Computed values

1T-hafnium(IV) sulfide, aluminum at an interstitial site
functional: HSE06
remark: a further charge may be stable; a lower state may be missing; this method missed its lab check
highest stable defect charge state: 3 e
lowest stable charge state: 0.00 e